Task: estimate the r2SCAN+rVV10 result for GeTe (R-3m).
Answer: E_form -0.07 eV atom⁻¹
As measured, GeTe (R3m) has a formation enthalpy of -7.8 kcal/mol, or -0.169 eV/atom (298 K).

Q: What does r2SCAN+rVV10 give for La2Ni2Se (R-3m)?
A: The E_form is -1.05 eV atom⁻¹.

Task: estimate the r2SCAN result for Ag2O11Ta4 (Cm).
Answer: E_form -2.57 eV atom⁻¹

Task: estimate the r2SCAN+U result for F4MnRb (R-3).
Answer: E_form -2.92 eV atom⁻¹

Q: What does r2SCAN give for MnN3U2 (Immm)?
A: The E_form is -1.39 eV atom⁻¹.

Task: estimate the r2SCAN result for FeGeTa (Pnma).
Answer: E_form -0.28 eV atom⁻¹

Q: What does LDA give for CdCrO3(SO4) (P21)?
A: The E_form is -1.71 eV atom⁻¹.

Task: estimate the r2SCAN+U result for CoF6KSr (P-1).
Answer: E_form -3.08 eV atom⁻¹

Q: What does r2SCAN+U give for Cs2Ge2O13U3 (R-3m)?
A: The E_form is -2.76 eV atom⁻¹.

Q: What does r2SCAN give for AsFe2S3 (Pm)?
A: The E_form is -0.41 eV atom⁻¹.

Q: What does r2SCAN give for H4K2Li2Pd (I4/mmm)?
A: The E_form is -0.35 eV atom⁻¹.

Task: estimate the PBE result for F7MnRbZr (Cmcm).
Answer: E_form -3.18 eV atom⁻¹

Task: estimate the r2SCAN result for GeNNb3 (Cmcm).
Answer: E_form -0.83 eV atom⁻¹

Task: estimate the PBE result for ordered NiSe0.5S2.5 (P21).
Answer: E_form -0.19 eV atom⁻¹

Task: estimate the r2SCAN result for K2Nb2WO9 (Cm).
Answer: E_form -2.63 eV atom⁻¹

Q: What does r2SCAN+rVV10 give for RbTiBr3 (P63/mmc)?
A: The E_form is -1.66 eV atom⁻¹.

Q: What does r2SCAN+U give for Sr3LaFe4O12 (R-3c)?
A: The E_form is -2.40 eV atom⁻¹.

Task: estimate the r2SCAN+U result for KNaO6V2 (C2).
Answer: E_form -2.39 eV atom⁻¹

Q: What does PBE give for MnSSb (P21/c)?
A: The E_form is -0.31 eV atom⁻¹.

Task: estimate the r2SCAN+rVV10 result for CuLaOS (P4/nmm).
Answer: E_form -2.30 eV atom⁻¹

Q: What does r2SCAN give for KTe2Tl (I4/mcm)?
A: The E_form is -0.67 eV atom⁻¹.

Task: estimate the r2SCAN result for H3Ir2Tm2 (Im-3m).
Answer: E_form -0.65 eV atom⁻¹

Task: estimate the r2SCAN result for LaOs2Si2 (I4/mmm).
Answer: E_form -0.76 eV atom⁻¹

Task: estimate the r2SCAN+rVV10 result for Cu3InI6 (P-31m).
Answer: E_form -0.32 eV atom⁻¹